First-principles data

Crystal & Symmetry & Case & Method & Remark & Result \\
\hline
SnGe$_8$Si & Cm & +1.5% biaxial strain in the (001) plane & SevenNet-0 (machine-learned potential) & - & E$_{strained}$ − E$_{unstrained}$ 1.858 meV/atom; average in-plane stress (tensile positive) 0.828 GPa \\
Cd$_6$S$_3$SeTe$_2$ & P3m1 & +3% biaxial strain in the (11-20) plane, other dimensions held & Stillinger-Weber (force field) & - & E$_{strained}$ − E$_{unstrained}$ 18.98 meV/atom; average in-plane stress (tensile positive) 3.412 GPa \\
Mg$_8$S$_7$Se & P3m1 & +1% uniaxial strain along [0001], other dimensions held & PET-OMat-S (machine-learned potential) & - & E$_{strained}$ − E$_{unstrained}$ 0.634 meV/atom; uniaxial normal stress (compression negative) 0.870 GPa \\
rock-salt AgCl & Fm-3m & +3% biaxial strain in the (110) plane & PBE+D3(BJ) & - & E$_{strained}$ − E$_{unstrained}$ 4.381 meV/atom; average in-plane stress (tensile positive) 1.119 GPa \\
PbO & - & sheet, +2% uniaxial strain along a shortest lattice vector, other dimensions held & r2SCAN & - & E$_{strained}$ − E$_{unstrained}$ 1.978 meV/atom; uniaxial stress as force per unit width (positive for tension) 1.120 N/m \\
ZnMgO$_2$ & P3m1 & +3% biaxial strain in the (0001) plane & r2SCAN & - & E$_{strained}$ − E$_{unstrained}$ 11.97 meV/atom; average in-plane stress (tensile positive) 4.884 GPa \\
In$_2$AlScO$_6$ & R3 & -1.5% uniaxial strain along [0001] & PBEsol & - & E$_{strained}$ − E$_{unstrained}$ 1.704 meV/atom; uniaxial normal stress (compression negative) -2.946 GPa \\
zinc-blende CdTe & - & +2% biaxial strain in the (111) plane & PBE & doubtful & E$_{strained}$ − E$_{unstrained}$ 5.260 meV/atom \\
PbSnO3 & Amm2 & -3% uniaxial strain along [001] & MACE-MPA-0 (machine-learned potential) & - & E$_{strained}$ − E$_{unstrained}$ 6.250 meV/atom; uniaxial normal stress (compression negative) -4.758 GPa \\
Al$_7$GaAs$_8$ & C2/m & -1.5% uniaxial strain along [100] & GFN1-xTB (tight binding) & doubtful: it relaxed to a cell whose proportions differ from the given one's by over 8% & E$_{strained}$ − E$_{unstrained}$ 1.128 meV/atom; uniaxial normal stress (compression negative) -2.063 GPa \\
GeSe & - & sheet, +2.25% uniaxial strain along a shortest lattice vector, other dimensions held & PBE & - & E$_{strained}$ − E$_{unstrained}$ 2.654 meV/atom; uniaxial stress as force per unit width (positive for tension) 1.028 N/m \\
Pr$_2$O$_3$ & P-3m1 & +1% uniaxial strain along [0001], other dimensions held & SevenNet-0 (machine-learned potential) & - & E$_{strained}$ − E$_{unstrained}$ 0.690 meV/atom; uniaxial normal stress (compression negative) 1.321 GPa \\
Zr$_{10}$SiAsSb$_6$ & P-31m & -1% uniaxial strain along [0001] & SevenNet-0 (machine-learned potential) & - & E$_{strained}$ − E$_{unstrained}$ 0.470 meV/atom; uniaxial normal stress (compression negative) -0.736 GPa \\
Al5PAs4 & I-4 & -3% biaxial strain in the (001) plane & PET-OMat-S+D3(BJ) (machine-learned potential) & - & E$_{strained}$ − E$_{unstrained}$ 14.56 meV/atom; average in-plane stress (tensile positive) -3.655 GPa \\
HfZrTe2Se2 & - & sheet, +0.8% biaxial strain in its plane & PET-MAD-S 1.6 (machine-learned potential) & - & E$_{strained}$ − E$_{unstrained}$ 1.200 meV/atom; average in-plane stress (tensile positive) 0.538 N/m \\
Nb$_5$TaN$_6$ & Pmm2 & -1% biaxial strain in the (100) plane & PET-OMat-S (machine-learned potential) & - & E$_{strained}$ − E$_{unstrained}$ 5.189 meV/atom; average in-plane stress (tensile positive) -7.560 GPa \\
AlGa$_2$InSe$_6$ & R3 & -2% uniaxial strain along [0001] & LDA & - & E$_{strained}$ − E$_{unstrained}$ 2.739 meV/atom; uniaxial normal stress (compression negative) -1.960 GPa \\
Ti$_2$SrCaO$_6$ & P4mm & -1.5% biaxial strain in the (001) plane & MACE-MPA-0 (machine-learned potential) & - & E$_{strained}$ − E$_{unstrained}$ 3.468 meV/atom; average in-plane stress (tensile positive) -2.298 GPa \\
InScY$_2$N$_4$ & Pmmm & +4.5% shear strain between [100] and [010] & PET-MAD-S 1.6 (machine-learned potential) & - & E$_{strained}$ − E$_{unstrained}$ 10.75 meV/atom; shear stress 5.713 GPa \\
Ni$_2$CoMn & Pmmm & +1% biaxial strain in the (010) plane & MEAM (force field) & - & E$_{strained}$ − E$_{unstrained}$ 1.396 meV/atom; average in-plane stress (tensile positive) 1.946 GPa \\
HgCdSe2 & P3m1 & +3% shear strain between [1-100] and [0001] & Stillinger-Weber (force field) & - & E$_{strained}$ − E$_{unstrained}$ 1.743 meV/atom; shear stress 0.666 GPa \\
YScSi2O7 & C2 & -0.8% biaxial strain in the (100) plane & PET-OMAD-S (machine-learned potential) & - & E$_{strained}$ − E$_{unstrained}$ 0.891 meV/atom; average in-plane stress (tensile positive) -1.496 GPa \\
NbAlPb$_2$O$_6$ & P4/mmm & -1% biaxial strain in the (100) plane & PET-OMAD-S (machine-learned potential) & - & E$_{strained}$ − E$_{unstrained}$ 2.680 meV/atom; average in-plane stress (tensile positive) -3.593 GPa \\
Ni$_7$Co$_2$Fe$_3$ & Amm2 & -1% uniaxial strain along [001] & MACE-MPA-0 (machine-learned potential) & - & E$_{strained}$ − E$_{unstrained}$ 0.956 meV/atom; uniaxial normal stress (compression negative) -2.773 GPa \\
Ni$_3$Pt$_3$Mn$_2$ & P4mm & +3% uniaxial strain along [100] & MACE-MPA-0 (machine-learned potential) & - & E$_{strained}$ − E$_{unstrained}$ 6.952 meV/atom; uniaxial normal stress (compression negative) 5.571 GPa \\
Si & C2/m & +3.6% uniaxial strain along [100] & r2SCAN & - & E$_{strained}$ − E$_{unstrained}$ 10.71 meV/atom; uniaxial normal stress (compression negative) 4.604 GPa \\
Nb$_3$SnPb$_2$O$_9$ & P4/mmm & +4.5% shear strain between [001] and [100] & PET-MAD-S 1.6 (machine-learned potential) & - & E$_{strained}$ − E$_{unstrained}$ 3.894 meV/atom; shear stress 2.001 GPa \\
NiAs-type MoN & - & +2% biaxial strain in the (0001) plane & PET-OMAD-S (machine-learned potential) & - & E$_{strained}$ − E$_{unstrained}$ 13.71 meV/atom; average in-plane stress (tensile positive) 11.00 GPa \\
MoWSe$_2$Te$_2$ & P-6m2 & +2.4% biaxial strain in the (0001) plane & PBE & doubtful: it includes the strain energy of another functional's geometry & E$_{strained}$ − E$_{unstrained}$ -18.01 meV/atom \\
HgZnS2 & P63mc & +2.4% uniaxial strain along [11-20] & PBEsol & - & E$_{strained}$ − E$_{unstrained}$ 2.267 meV/atom; uniaxial normal stress (compression negative) 1.372 GPa \\
Sb2S3 & - & sheet, +1.6% uniaxial strain along a shortest lattice vector & PBE & - & E$_{strained}$ − E$_{unstrained}$ 1.290 meV/atom; uniaxial stress as force per unit width (positive for tension) 1.120 N/m \\
W3Re & P2/m & +2% biaxial strain in the (001) plane & EAM (force field) & - & E$_{strained}$ − E$_{unstrained}$ 24.07 meV/atom; average in-plane stress (tensile positive) 12.12 GPa \\